Simulation summary

the (11-23)[1-100] symmetric tilt grain boundary in hcp Hf was studied in PBEsol (remark: the same calculation in r2SCAN missed its lab check; the boundary is a wide layer), where its σ_GB (grain boundary energy) equals 0.903 J/m². Within PBEsol, the Σ19 (331)[1-10] symmetric tilt grain boundary in rock-salt TaC (remark: not checked against measurements) is found to have a σ_GB (grain boundary energy) of 2.057 J/m². the (1 0 -1)/(-3 3 -2) asymmetric GB (θ = 83°) of MoSi2 (C11b) was studied in PBEsol (remark: not checked against measurements), where its grain boundary formation energy equals 1.83 J/m². Within PBEsol, a Σ67 (972) symmetric tilt grain boundary with a [-111] tilt axis in fcc iridium (remark: the same calculation in r2SCAN missed its lab check) is found to have a σ_GB (grain boundary energy) of 2.071 J/m².